Calculated properties

When monoclinic ordered NaI₀.₂₅Cl₀.₇₅ (P2/c) is calculated with r²SCAN+rVV10, the 5p orbital population per I atom (occupied states) is 5.7, the band center ε_5p − E_VBM of occupied I states is -0.80 eV, the 3p orbital population per Cl atom (occupied states) is 5.8 and the band center ε_3p − E_VBM of occupied Cl states is -2.03 eV.
When Co8RhSe8 (Fm-3m) is calculated with DFT (r2SCAN), the 3d orbital population per Co atom (occupied states) is 7.8, the centroid of the occupied Co 3d PDOS (EF = 0) is -2.13 eV, the 4d orbital population per Rh atom (occupied states) is 8.2, the centroid of the occupied Rh 4d PDOS (EF = 0) is -2.97 eV, the 4p orbital population per Se atom (occupied states) is 4.5 and the centroid of the occupied Se 4p PDOS (EF = 0) is -4.81 eV.
When Y4GeSiC (Cmcm) is calculated with DFT (r2SCAN), the 4d orbital population per Y atom (occupied states) is 1.9, the 4s orbital population per Ge atom (occupied states) is 1.4, the centroid of the occupied Ge 4s PDOS (EF = 0) is -8.22 eV, the 4p orbital population per Ge atom (occupied states) is 3.4, the centroid of the occupied Ge 4p PDOS (EF = 0) is -1.93 eV and the 3p orbital population per Si atom (occupied states) is 3.4.
We ran DFT (r2SCAN) on Y3Co2Ge4 (C2/m) and found that its 4p orbital population per Ge atom (occupied states) is 3.1 and its centroid of the occupied Ge 4p PDOS (EF = 0) is -2.92 eV.
We ran DFT (r2SCAN) on orthorhombic Cs₂RbSiF₇ (Cmmm) and found that its 2p orbital population per F atom (occupied states) is 5.7 and its band center ε_2p − E_VBM of occupied F states is -2.92 eV.
When monoclinic CsRbSiSeS₂ (C2/m) is calculated with r²SCAN+rVV10, the 5p orbital population per Cs atom (occupied states) is 6.0, the band center ε_5p − E_VBM of occupied Cs states is -7.71 eV, the 4p orbital population per Rb atom (occupied states) is 6.0, the band center ε_4p − E_VBM of occupied Rb states is -10.20 eV, the 3p orbital population per Si atom (occupied states) is 2.2 and the 4p orbital population per Se atom (occupied states) is 4.9.
We ran DFT (r2SCAN) on trigonal NaPd₂S₃ (P3̄m1) and found that its 4d orbital population per Pd atom (occupied states) is 8.8, its band center ε_4d − E_VBM of occupied Pd states is -2.61 eV, its 3p orbital population per S atom (occupied states) is 4.6 and its band center ε_3p − E_VBM of occupied S states is -2.65 eV.
When tetragonal La₂PdCu₃Sn₄ (P4̄m2) is calculated with DFT (r2SCAN), the 5d orbital population per La atom (occupied states) is 2.2, the centroid of the occupied La 5d PDOS (EF = 0) is -2.23 eV, the 4f orbital population per La atom (occupied states) is 0.2, the centroid of the occupied La 4f PDOS (EF = 0) is -1.63 eV, the 4d orbital population per Pd atom (occupied states) is 9.3 and the centroid of the occupied Pd 4d PDOS (EF = 0) is -3.24 eV.
When La2CoF8 (C2/m) is calculated with r²SCAN+U, the 5d orbital population per La atom (occupied states) is 0.9, the band center ε_5d − E_VBM of occupied La states is -4.56 eV, the 4f orbital population per La atom (occupied states) is 0.2, the band center ε_4f − E_VBM of occupied La states is -3.83 eV, the 3d orbital population per Co atom (occupied states) is 7.1 and the band center ε_3d − E_VBM of occupied Co states is -2.16 eV.
We ran DFT (r2SCAN) on Sr2MgSnS5 (Cmc21) and found that its 5s orbital population per Sn atom (occupied states) is 1.2, its band center ε_5s − E_VBM of occupied Sn states is -8.66 eV, its 5p orbital population per Sn atom (occupied states) is 2.0, its 3p orbital population per S atom (occupied states) is 5.1 and its band center ε_3p − E_VBM of occupied S states is -1.81 eV.
When triclinic C₁₃H₁₄BrCuN₃O₆ (P1̄) is calculated with r²SCAN+rVV10, the 2p orbital population per C atom (occupied states) is 2.7, the band center ε_2p − E_VBM of occupied C states is -5.47 eV, the 2p orbital population per O atom (occupied states) is 4.7, the band center ε_2p − E_VBM of occupied O states is -4.24 eV, the 4p orbital population per Br atom (occupied states) is 5.0 and the band center ε_4p − E_VBM of occupied Br states is -2.68 eV.
We ran DFT (r2SCAN) on high-temperature clinoenstatite (MgSiO₃) and found that its 3p orbital population per Si atom (occupied states) is 0.9, its band center ε_3p − E_VBM of occupied Si states is -4.42 eV, its 2p orbital population per O atom (occupied states) is 5.3 and its band center ε_2p − E_VBM of occupied O states is -2.63 eV.